According to ωB97X-D3(BJ), the gas-phase abstraction Ir(acac)(CO)2 + CH3 → Ir(CH3C(O)CHC(CH2)O)(CO)2 + CH4 (acac: acetylacetonate) has a Hirshfeld charge on the Ir in the first product of 0.09 e, a C-H distance (new bond in the second product) of 1.10 Å, a C-H Mayer bond order (new bond in the second product) of 1.00 and a Hirshfeld charge on the C in the second product of -0.17 e.

At the ωB97X-D3(BJ) level, the gas-phase abstraction Ir(EtCp)(chd) + CH3 → Ir(cyclo[C(CHCH3)CHCHCHCH])(chd) + CH4 (chd: 1,3-cyclohexadiene) shows a Hirshfeld charge on the Ir in the first product of 0.16 e, a C-H distance (new bond in the second product) of 1.10 Å, a C-H Mayer bond order (new bond in the second product) of 1.00 and a Hirshfeld charge on the C in the second product of -0.17 e.

According to ωB97X-D3(BJ), the gas-phase abstraction Ir(MeCp)(chd) + O → Ir(cyclo[C(CH2)CHCHCHCH])(chd) + OH (chd: 1,3-cyclohexadiene) has a Hirshfeld charge on the Ir in the first product of 0.16 e, a O-H distance (new bond in the second product) of 0.98 Å, a O-H Mayer bond order (new bond in the second product) of 0.99 and a Hirshfeld charge on the O in the second product of -0.17 e.